DFT results

* the reaction SiH2I* → SiHI* + H* on Si-terminated CoSi2(111): harmonic transition-state theory on optB88-vdW//rev-vdW-DF2 (remark: the same calculation in rev-vdW-DF2 missed its lab check on barriers) lg(k_fwd/s⁻¹) at 200 °C 10.1, lg(k_fwd/s⁻¹) at 300 °C 10.6, lg(k_fwd/s⁻¹) at 400 °C 10.9, 300 °C reverse rate constant per site at unit coverages, log10(k/s⁻¹) 8.5